First-principles data

- Ti2GaN in P63/mmc, W substituting for Ti, 1 in 16: r²SCAN average DOS within approximately ±0.4 eV of the Fermi level 0.416 states/eV per atom
- Al3 As1 N2 in I-4m2, tetragonal, Se at the As position, (001) biaxial strain ε<sub>∥</sub> = -0.75% (ordered-cell indexing), 11.1% Se: PBEsol average DOS within approximately ±0.4 eV of the Fermi level 0.137 states/eV per atom
- Co3Ni in P63/mmc, W substituting for Ni, 1 in 6: r²SCAN average DOS within approximately ±0.4 eV of the Fermi level 0.748 states/eV per atom, spin polarization near E<sub>F</sub> -55.48 %, total magnetic moment per cell 32.76 μ_B, max. atomic spin moment m<sub>s</sub> 1.917 μ_B
- Hf3 Nb3 Si1 Sn1 in R-3, rhombohedral: BEEF-vdW average DOS within approximately ±0.4 eV of the Fermi level 0.990 states/eV per atom
- Fe1 Mn1 Si1 in P-62m, hexagonal: HSE06 average DOS within approximately ±0.4 eV of the Fermi level 0.245 states/eV per atom, spin polarization near E<sub>F</sub> -46.79 %, max. atomic spin moment m<sub>s</sub> 3.561 μ_B
- C1 W2 in P-31m, trigonal, In at the W position, substituted fraction x = 1/18: MS-PBEl average DOS within approximately ±0.4 eV of the Fermi level 0.490 states/eV per atom
- Rh3CuAl4 in Pmmm, neutral Rh-on-Al antisite (next to 8 Rh), 32-atom cell: HISS average DOS within approximately ±0.4 eV of the Fermi level 0.331 states/eV per atom
- Cu1 Ga4 La2 Rh3 in P-4m2, tetragonal: PBEsol average DOS within approximately ±0.4 eV of the Fermi level 0.699 states/eV per atom
- Hf4S4SeTe3 in P3m1, Nb substituting for Hf (next to 3 S and 3 Se), 1 in 12: HSE06+D3(BJ) average DOS within approximately ±0.4 eV of the Fermi level 0.274 states/eV per atom
- B2 VRu, Hf at the Ru position, Hf doping level: 25%: HSE06 average DOS within approximately ±0.4 eV of the Fermi level 0.477 states/eV per atom
- Ag6 Li1 Zn7 in Amm2, orthorhombic: PBEsol (remark: doubtful: it relaxed to a cell whose proportions differ from the given one's by over 8%) average DOS within approximately ±0.4 eV of the Fermi level 0.246 states/eV per atom, mixing enthalpy with respect to I4/mmm Li<sub>4</sub>Ag<sub>3</sub> and I4/mmm Zn<sub>4</sub>Ag<sub>3</sub> -31.00 meV atom⁻¹
- Mo5 Si3 in C2/c, monoclinic, Zr at the Mo position (6-fold site), substituted fraction x = 1/20: MS-PBEl average DOS within approximately ±0.4 eV of the Fermi level 0.616 states/eV per atom
- V3Al in Pm-3n, In substituting for Al, 1 in 8: HSE06 average DOS within approximately ±0.4 eV of the Fermi level 0.946 states/eV per atom
- Ga1 La2 Zn7 in P-4m2, tetragonal, neutral La vacancy, supercell size: 30 atoms: optPBE-vdW average DOS within approximately ±0.4 eV of the Fermi level 0.557 states/eV per atom
- Hf6 N1 O1 in P-31c, trigonal, Zr at the Hf position, Zr doping level: 2.78%: r²SCAN+rVV10 average DOS within approximately ±0.4 eV of the Fermi level 0.485 states/eV per atom
- BaHfP2 in C2/m: rev-vdW-DF2 average DOS within approximately ±0.4 eV of the Fermi level 0.204 states/eV per atom
- ordered HfTe<sub>1.5</sub>Se<sub>1.5</sub> in Pm, monoclinic: rev-vdW-DF2 (remark: doubtful) average DOS within approximately ±0.4 eV of the Fermi level 0.248 states/eV per atom
- Ge2 Ti2 W1 in P4/mbm, tetragonal, neutral interstitial N atom, supercell size: 30 atoms: PBEsol average DOS within approximately ±0.4 eV of the Fermi level 0.544 states/eV per atom
- La1 Mg1 Sn1 in P31m, trigonal, neutral Sn self-interstitial, supercell size: 27 atoms: TM average DOS within approximately ±0.4 eV of the Fermi level 0.568 states/eV per atom
- rock-salt LuBi, Si at the Bi position, Si doping level: 25%: PBEsol average DOS within approximately ±0.4 eV of the Fermi level 0.362 states/eV per atom
- Ca2 Mg25 Ru9 Sc18 in Cmmm, orthorhombic, middle one of the dopant pairs: PBEsol average DOS within approximately ±0.4 eV of the Fermi level 0.485 states/eV per atom
- Co3Si in P63/mmc, V substituting for Si, 1 in 6: LDA average DOS within approximately ±0.4 eV of the Fermi level 1.309 states/eV per atom
- Cl6 Cs2 Na1 Yb1 in Fm-3m, cubic: PBEsol average DOS within approximately ±0.4 eV of the Fermi level 1.887 states/eV per atom
- Al8 Co1 Hf2 in P4/mmm, tetragonal: HSE06 average DOS within approximately ±0.4 eV of the Fermi level 0.288 states/eV per atom